First-principles data

Formula  Space group  Functional  NN Cu–O separation [Å]  NN Ru–O separation [Å]  NN Eu–O separation [Å]  NN Sr–O separation [Å]
Sr2EuCu2RuO8  P4/mmm  r2SCAN+U  1.93  1.93  2.44  2.74